First-principles data

## InCuAgF₆ in C2/c, no. 15
HSE06 results
calculated Eg: 3.37 eV